DFT results

W-Mo compound W5Mo3 (No. 123), (110)-oriented surface, 8.9 Å slab; r²SCAN; average nearest-neighbor distance: 2.668 Å; film thickness t from the outermost nuclear positions: 6.617 Å; shortest interatomic contact: 2.655 Å
Ti4SiBi2 (I4/mcm), (101) surface, 4.4 Å film; r²SCAN; average nearest-neighbor distance: 2.597 Å; film thickness t from the outermost nuclear positions: 3.746 Å; shortest interatomic contact: 2.415 Å
iridium antimonide (IrSb2) (No. 14), (001)-oriented surface, 6.1 Å slab; r²SCAN; average nearest-neighbor distance: 2.586 Å; film thickness t from the outermost nuclear positions: 4.261 Å; shortest interatomic contact: 2.556 Å
YFe2BSi (100) (No. 107), 3.7 Å slab; r²SCAN; average nearest-neighbor distance: 2.175 Å; film thickness t from the outermost nuclear positions: 2.141 Å; shortest interatomic contact: 2.027 Å
AgRu (R-3m), (11-20) surface, 6.8 Å film; r²SCAN; average nearest-neighbor distance: 2.593 Å; film thickness t from the outermost nuclear positions: 5.775 Å; shortest interatomic contact: 2.397 Å
Ti (11-20) (No. 166), 5.8 Å slab; r²SCAN; average nearest-neighbor distance: 2.721 Å; film thickness t from the outermost nuclear positions: 4.147 Å; shortest interatomic contact: 2.694 Å
Ti-Ta compound Ti2Ta5 (No. 139), (100)-oriented surface, 6.5 Å slab; r²SCAN; average nearest-neighbor distance: 2.771 Å; shortest interatomic contact: 2.735 Å
magnesium ruthenium germanide (MgRu2Ge2) (No. 139), (100)-oriented surface, 6.3 Å slab; r²SCAN; average nearest-neighbor distance: 2.515 Å; film thickness t from the outermost nuclear positions: 4.432 Å; shortest interatomic contact: 2.346 Å